DFT results

Formula  Symmetry  Functional  Energy of mixing ΔE_mix (reference states: WO₂Cl₂ and MoO₂Cl₂, both in space group Pmc21) [meV per atom]
MoWO₄Cl₄  #6  SCAN+rVV10  2.160